Computed values

According to PBEsol, MgScTa in No. 107 has a resistivity at 300 K of 50 μΩ cm.
According to r²SCAN, RhAuSn2 in No. 164 (constrained to the NiAuSn2 lattice) has a resistivity at 300 K of 10 μΩ cm.
According to PBEsol, Nb2HfC3 in Immm (on the lattice of Nb2TiC3) has a resistivity at 300 K of 14 μΩ cm.
According to r²SCAN, ordered ScZn0.75Mg0.25 in No. 166 has a resistivity at 300 K of 34 μΩ cm.
At the PBEsol level, Mg2Rh in No. 164 shows a resistivity at 300 K of 12 μΩ cm.
At the PBEsol level, TiNbGa6 in No. 123 shows a resistivity at 300 K of 16 μΩ cm.
According to PBEsol, delafossite PdCoO2 has a resistivity at 300 K of 4 μΩ cm. Measurements on it find a resistivity of 2100 μΩ cm (delafossite, along c, 298 K).
According to r²SCAN, Ti3RuAl3Sn2 in No. 189 has a resistivity at 300 K of 105 μΩ cm.
At the r²SCAN level, W2TiCuAl8 in No. 149 (remark: doubtful) shows a resistivity at 300 K of 132 μΩ cm.
According to r²SCAN, Ca2Ga3Zn in Cm has a resistivity at 300 K of 29 μΩ cm.
At the r²SCAN level, Zr2MoB6 in No. 191 shows a resistivity at 300 K of 21 μΩ cm.
According to PBEsol, Sr2ZnIn3 in No. 8 has a resistivity at 300 K of 34 μΩ cm.
At the PBEsol level, B2 CoGa in No. 221 shows a resistivity at 300 K of 7 μΩ cm.
According to r²SCAN, Pt2ZnCu5 in I4/mmm has a resistivity at 300 K of 4 μΩ cm.
According to r²SCAN, SrGa3 in R-3m has a resistivity at 300 K of 32 μΩ cm.
According to PBEsol, NbMoN2 in No. 26 has a resistivity at 300 K of 23 μΩ cm.
According to PBEsol, YPdGa2Al4 in No. 123 has a resistivity at 300 K of 21 μΩ cm.
At the PBEsol level, LaRh2SiAs in No. 107 shows a resistivity at 300 K of 36 μΩ cm.
At the PBEsol level, BaMgCu in P4/nmm shows a resistivity at 300 K of 27 μΩ cm.
According to PBEsol, SrW2Si2C in No. 123 has a resistivity at 300 K of 41 μΩ cm.
At the r²SCAN level, CaLaPdAu in No. 216 shows a resistivity at 300 K of 24 μΩ cm.
According to PBEsol, TaNi4Al5 in No. 123 has a resistivity at 300 K of 14 μΩ cm.
According to r²SCAN, PtPdNi2Si2 in No. 99 (+0.8% uniaxial deformation along [001]) has a resistivity at 300 K of 12 μΩ cm.
At the PBEsol level, NbRuCu in No. 107 shows a resistivity at 300 K of 69 μΩ cm.
According to PBEsol, NbMoSi2 in No. 44 (constrained to the NbMoAs2 lattice) has a resistivity at 300 K of 46 μΩ cm.
At the r²SCAN level, YHfNi4Ga2 in P-6m2 shows a resistivity at 300 K of 23 μΩ cm.
At the PBEsol level, HfTaGaC in No. 164 shows a resistivity at 300 K of 31 μΩ cm.
According to r²SCAN, TaVB4 in No. 191 has a resistivity at 300 K of 11 μΩ cm.
At the PBEsol level, MoCu in P21/m shows a resistivity at 300 K of 12 μΩ cm.
According to PBEsol, Mo2WAl in No. 225 (constrained to the Ti2WAl lattice) has a resistivity at 300 K of 21 μΩ cm.
According to PBEsol, Lu2SnN in No. 166 has a resistivity at 300 K of 17 μΩ cm.
According to PBEsol, Cu5InTe in No. 123 has a resistivity at 300 K of 13 μΩ cm.